Calculated properties

With r²SCAN, we obtain for the 30° Shockley partial in BAs (No. 216) (Burgers vector 1/6⟨112⟩, line along ⟨110⟩, glide plane (111), core structure: glide set, with its core atoms paired along the line, dipole array with cores 16 Å apart) (remark: not checked against measurements) a shortest B-As bond (at the B core) of 2.00 Å, a longest B-As bond (at the B core) of 2.19 Å and a B-B bond length (at the B core) of 1.82 Å.